First-principles data

1. monoclinic HfO2 in #14, pair made of a sulfur-on-oxygen substitution and a magnesium-on-hafnium substitution, charge -1, spin 1/2, on the O site with 3 Hf at a mean 2.08 Å, about C1 symmetry, nucleus: Mg with 4 O at 1.95 to 2.21 Å and 1 S at 2.36 Å, part of the defect, 2.36 Å from the atom with the most spin: hybrid DFT (HSE06) (remark: this charge is never the stable one; the isotropic part lacks core polarization) ²⁵Mg principal hyperfine coupling constant of smallest magnitude -0.27 MHz, ²⁵Mg A-tensor eigenvalue ranked second by absolute value -0.50 MHz, principal value of A(²⁵Mg) with the greatest magnitude -1.73 MHz
2. dissociation Si3H8* → SiH3SiHSiH3* + H* on the mixed Ni/Si-terminated NiSi(111) surface precovered with 1.9 dmap per nm², 1.54 nm² cell, dmap: 1-dimethylamino-2-propoxide: RPBE//rev-vdW-DF2 (remark: an adsorbed state may be short-lived; it may split as it lands; the layer has a lower arrangement that the search missed; the reactant is unbound in this method, so this means little) activation barrier relative to the adsorbed reactant 0.68 eV
3. RuSi in Pm-3m, free-standing 3.06 nm thick (100) film, 21 atomic layers, both faces Si-terminated, 300 K, current along [011]: PBEsol on rescaled r²SCAN geometries (remark: not checked against measurements) Sharvin conductance per width GSh/W at a Fermi-level offset of -0.2 eV 21.4 G₀/nm, Sharvin conductance per width GSh/W at a Fermi-level offset of -0.1 eV 20.1 G₀/nm, Sharvin conductance per width GSh/W at a Fermi-level offset of +0.1 eV 17.9 G₀/nm, Sharvin conductance per width GSh/W at a Fermi-level offset of +0.2 eV 17.4 G₀/nm
4. gaseous P(iPr)3, name: triisopropylphosphine: ωB97M-V//ωB97X-D3(BJ) (remark: not checked against measurements) ionization energy (adiabatic) 7.28 eV
5. Ta diffusion along the (11-21)[1-100] symmetric tilt grain boundary in hcp Ru: DFT (PBEsol) (remark: the same calculation in r2SCAN missed its lab check) Ta_Ru–V_Ru pair migration barrier along [1-100] 1.65 eV, Ta_Ru–V_Ru pair migration barrier along [11-2-6] 1.65 eV
6. ferroelectric Pca2_1 Hf0.5Zr0.5O2(001) film sandwiched between Ta-terminated TaN(111) electrodes under short-circuit conditions, 8 cation planes thick, ordered alloy, rock-salt TaN strained to fit the film, abrupt single-domain model, polarization counted from cubic fluorite, with 1/2 H added for each outermost cation at its top interface: PBEsol on r²SCAN+rVV10 geometries (remark: not checked against measurements; an electrode reconstructed; such voltages were far off in lab checks, mostly with the wrong sign) built-in voltage Vbi (top minus bottom electron barrier, D = 0) -0.36 V
7. SiH4* → SiH3* + H* on Rh(111) precovered with 1.3 hfac nm⁻², 1.57 nm² cell, hfac: hexafluoroacetylacetonate: r²SCAN+rVV10//rev-vdW-DF2 (remark: the same calculation in rev-vdW-DF2 missed its lab check on clean surfaces' barriers; an adsorbed state may be short-lived; only a state on top of the layer, and a chemisorbed one may have been missed; it may split as it lands; no saddle, as the path falls straight to the products; the slab's lower magnetic state isn't used; further bonds break past the saddle) barrier along the proposed path, relative to the adsorbed reactant 0.02 eV
8. a-InZnO (In:Zn = 1:2), Zn atom (bonded to 3 O and 1 H; to 4 O without the defect; 1.80 Å from the defect) at an O vacancy holding two H (charge 0; as two H on metals; the missing O was bonded to 1 In and 3 Zn; nearest metals Zn at 1.9 Å, Zn at 2.0 Å, In at 2.1 Å, Zn at 2.7 Å and Zn at 2.9 Å): HSE06 on r²SCAN geometries (remark: such values missed their lab check; a learned potential made the glass) zinc-67 quadrupolar coupling C_Q -29.6 MHz